ScSi4Sr (I-4m2, #119) was studied in LDA, where its mean density of states in a window of roughly ±0.2 eV centred on E_F equals 0.378 states/eV per atom. Within PBE, La3Mg (111) (Pm-3m, #221) (5.8 Å film) is found to have a mean density of states in a window of roughly ±0.2 eV centred on E_F of 1.523 states/eV per atom. The (101) surface of CoNiSi4 (P4/mmm) (12.3 Å film) was studied in PBE, where its mean density of states in a window of roughly ±0.2 eV centred on E_F equals 0.260 states/eV per atom. Within revPBE, Co4Ir (100) (C2/m, #12) (7.3 Å film) is found to have a mean density of states in a window of roughly ±0.2 eV centred on E_F of 1.343 states/eV per atom, a spin polarisation of the electronic states near the Fermi level of -49.36 % and a largest single-site spin moment (m_max) of 1.865 μB. Within PBEsol, the (001) surface of MoCo2B4 (Immm) (6.2 Å film) is found to have a mean density of states in a window of roughly ±0.2 eV centred on E_F of 0.630 states/eV per atom. Within PBE, HfTa2C3 (I4/mmm) is found to have a mean density of states in a window of roughly ±0.2 eV centred on E_F of 0.283 states/eV per atom. Cr3S4-type tricobalt tetraselenide (001) (5.3 Å film) was studied in rSCAN, where its mean density of states in a window of roughly ±0.2 eV centred on E_F equals 0.698 states/eV per atom, its spin polarisation of the electronic states near the Fermi level equals -8.78 % and its largest single-site spin moment (m_max) equals 1.097 μB. Ge2NiPt (Pmn2_1, #31) was studied in r²SCAN+rVV10, where its mean density of states in a window of roughly ±0.2 eV centred on E_F equals 0.318 states/eV per atom.